Task: estimate the r2SCAN on HSE06 geometries result for a pair made of Sb at a substitutional site and Pt at a substitutional site in diamond cubic silicon (charge 0, spin 1/2, about Cs symmetry, nucleus: Si with 3 Si at 2.33 to 2.35 Å and 1 Sb at 2.53 Å, 4.07 Å from the atom with the most spin).
Answer: net spin on the atom (in its Voronoi cell) 0.035 electrons

Task: estimate the DFT-HSE06 result for a pair made of a monovacancy and C at a substitutional site in diamond-cubic germanium (at the measured lattice, charge -1, spin 1/2, about Cs symmetry, nucleus: Ge with 4 Ge at 2.44 to 2.48 Å, 3.55 Å from the atom with the most spin) (remark: sensitive to the k-mesh).
Answer: net spin on the atom (in its Voronoi cell) 0.043 electrons, net s spin on the atom (in its PAW sphere) 0.004 electrons and net p spin on the atom (in its PAW sphere) 0.025 electrons

Task: estimate the r2SCAN on HSE06 geometries result for Be on Al's site next to Mg on Al's site in wurtzite AlN (space group P63mc) (charge -1, spin 1/2, about Cs symmetry, nucleus: Al with 4 N at 1.87 to 1.92 Å, 2.79 Å from the atom with the most spin).
Answer: net spin on the atom (in its Voronoi cell) -0.005 electrons

Q: What does r2SCAN on HSE06 geometries give for Y at the Zr position in baddeleyite (zirconium oxide) (charge 0, spin 1/2, about C1 symmetry, nucleus: Y with 7 O at 2.17 to 2.37 Å, part of the defect, 2.37 Å from the atom with the most spin) (remark: a lower, rearranged state exists)?
A: The net spin on the atom (in its Voronoi cell) is -0.006 electrons.

Task: estimate the r2SCAN on HSE06 geometries result for Zn at the Si position in beta-silicon carbide (3C polytype, charge +1, spin 3/2, about Td symmetry, nucleus: Si with 4 C at 1.88 to 1.89 Å, 3.46 Å from the atom with the most spin, mean of 12 alike).
Answer: net spin on the atom (in its Voronoi cell) -0.001 electrons

Q: What does r2SCAN on HSE06 geometries give for In at the Sn position in rutile stannic oxide (space group P42/mnm) (charge +1, spin 1, about C2v symmetry, nucleus: Sn with 6 O at 2.05 to 2.08 Å, 4.79 Å from the atom with the most spin, mean of 4 alike)?
A: The net spin on the atom (in its Voronoi cell) is 0.000 electrons.

Q: What does PBEsol on HSE06 geometries give for a pair made of Ti at the Hf position and N at the O position in polar orthorhombic hafnium dioxide (space group Pca21) (charge 0, spin 1/2, on the O site with 3 Hf at a mean 2.10 Å, about C1 symmetry, nucleus: Hf with 6 O at 2.02 to 2.26 Å and 1 N at 2.26 Å, 2.26 Å from the atom with the most spin) (remark: this charge is never the stable one; the electron may be partly the host's own)?
A: The net spin on the atom (in its Voronoi cell) is -0.004 electrons.

Q: What does DFT-HSE06 give for Mg on Si's site next to interstitial O in β-Si3N4 (space group P63/m) (charge -1, spin 1/2, about Cs symmetry, nucleus: Si with 4 N at 1.71 to 1.79 Å, 2.5 Å from the atom with the most spin, mean of 2 alike)?
A: The net spin on the atom (in its Voronoi cell) is 0.009 electrons, the net p spin on the atom (in its PAW sphere) is 0.002 electrons and the net d spin on the atom (in its PAW sphere) is 0.004 electrons.

Task: estimate the PBEsol on HSE06 geometries result for a pair made of Hf at the Y position and Ca at the Y position in C-type yttrium(III) oxide (charge +1, spin 1/2, on the Y site with 6 O at a mean 2.28 Å and the Y site with 6 O at a mean 2.28 Å, about C1 symmetry, nucleus: Y with 6 O at 2.17 to 2.53 Å, 2.53 Å from the atom with the most spin).
Answer: net spin on the atom (in its Voronoi cell) -0.002 electrons

Q: What does DD-PBE0 on HSE06 geometries give for a pair made of a vacancy on the O sublattice and La at the Hf position in hafnon (hafnium orthosilicate) (charge -2, spin 1/2, about Cs symmetry, nucleus: Hf with 8 O at 2.09 to 2.35 Å, 3.54 Å from the atom with the most spin)?
A: The net spin on the atom (in its Voronoi cell) is 0.001 electrons.

Q: What does DD-PBE0 on HSE06 geometries give for a pair made of Cd at the In position and Cd at the In position in zinc-blende indium(III) phosphide (charge -1, spin 1/2, about C2v symmetry, nucleus: P with 2 In at 2.52 Å and 2 Cd at 2.60 Å, with the most spin) (remark: probably depends on the cell's size)?
A: The net spin on the atom (in its Voronoi cell) is 0.249 electrons.

Q: What does DFT-HSE06 give for a pair made of Y at the Hf position and Sc at the Hf position in HZO (space group Pc) (polar orthorhombic phase, Hf and Zr in alternate (001) planes, charge -1, spin 1/2, about C1 symmetry, nucleus: Y with 7 O at 2.16 to 2.43 Å, part of the defect, 2.43 Å from the atom with the most spin) (remark: this charge is never the stable one)?
A: The net spin on the atom (in its Voronoi cell) is 0.005 electrons, the net p spin on the atom (in its PAW sphere) is 0.007 electrons, the net d spin on the atom (in its PAW sphere) is 0.002 electrons and the net f spin on the atom (in its PAW sphere) is 0.002 electrons.

Q: What does DD-PBE0 on HSE06 geometries give for Ru at an interstitial site in corundum (aluminium oxide) (charge +3, spin 1/2, about C1 symmetry, nucleus: Ru with 6 O at 1.93 to 2.07 Å and 1 Al at 2.26 Å, part of the defect and with the most spin)?
A: The net spin on the atom (in its Voronoi cell) is 0.824 electrons.

Q: What does DD-PBE0 on HSE06 geometries give for Os on Ga's site in zinc-blende GaP (space group F-43m) (charge 0, spin 1/2, about C3v symmetry, nucleus: Os with 4 P at 2.27 to 2.30 Å, part of the defect and with the most spin)?
A: The net spin on the atom (in its Voronoi cell) is 0.432 electrons.

Q: What does DD-PBE0 on HSE06 geometries give for Hf on Si's site next to Mg on Si's site in alpha-quartz SiO2 (space group P3221) (charge -1, spin 1/2, about C1 symmetry, nucleus: Si with 4 O at 1.58 to 1.64 Å, 3.32 Å from the atom with the most spin) (remark: HSE06, which gave the structure, may spread the hole too far)?
A: The net spin on the atom (in its Voronoi cell) is 0.000 electrons.

Task: estimate the PBEsol on HSE06 geometries result for a pair made of N at the O position and Cu at the Zn position in B4 zinc(II) oxide (charge -1, spin 1/2, about C3v symmetry, nucleus: Cu with 1 N at 1.87 Å and 3 O at 2.04 Å, part of the defect and with the most spin).
Answer: net spin on the atom (in its Voronoi cell) 0.515 electrons